Simulation summary

According to r2SCAN+U, CuGdO2 (space group R-3m) (temperature: 300, grain: 50) (remark: without scattering by spins) has a phonon thermal conductivity κ_ph in the direction where it is highest, from the Boltzmann equation with r2SCAN+U at 300 K of 20.17 W m-1 K-1, an average lattice thermal conductivity of the isotopically pure crystal at 300 K (BTE, r2SCAN+U) of 19.54 W m-1 K-1, a BTE-calculated LTC along the a axis at 300 K using r2SCAN+U of 18.67 W m-1 K-1, a κ_lat,b (300 K, BTE, r²SCAN+U) of 18.67 W m-1 K-1 and a r²SCAN+U Boltzmann transport lattice thermal conductivity κ_lat along [001] at 300 K of 20.17 W m-1 K-1.